Crystal; Symmetry; System; measured; Functional; Result
cadmium antimonide (CdSb); P6_3/mmc; -; -; DFT-PBE; "near-Fermi-level density of states (DOS, window half-width ≈ 0.2 eV) 0.503 states/eV per atom; Fermi-surface average of v_F 9.547 10⁵ m/s; E − E(Pbca) 159.6 meV per atom"
C40 chromium disilicide; -; +3% uniaxial strain along [0001], other dimensions held; unstrained CrSi2 (P6222): smallest direct gap = 0.67 eV (optical absorption); hybrid DFT (HSE06); calculated minimum direct band gap 1.649 eV
Sr2NiGe2O7; P2_12_12; -; -; PBE+U; ΔH_f -2.5 eV/atom
Cu6AlSi; Pmm2; -; -; DFT-PBEsol; "calculated density 7.721 g/cm3; average nearest-neighbor distance ⟨d_NN⟩ 2.520 Å; lattice parameter along the a axis 4.122 Å; cell length b 5.116 Å; c-axis length 4.451 Å; ⟨d⟩ from the Si site to its 12 NNs 2.539 Å"
InGa2P3; I-4m2; -1.2% uniaxial strain along [100]; -; DFT-PBEsol; calculated minimum direct band gap 1.111 eV
ordered W0.75Mo0.25O3; Pmm2; -; -; DFT-PBE; calculated E_gap 0.4 eV
Hf2ZrTiS8; P-42m; at 2.5 GPa; -; DFT (LDA); "lattice parameter along the a axis 6.040 Å; c-axis length 6.093 Å; calculated density 5.622 g/cm3; average nearest-neighbor distance ⟨d_NN⟩ 2.419 Å; minimum distance from Zr to its nearest neighbors 2.545 Å; longest Zr bond length in the first coordination shell 2.721 Å"
Ga2AlN3; Immm; +1% uniaxial strain along [001]; -; optB88-vdW; hole effective mass (harmonic mean over directions) 0.600 m0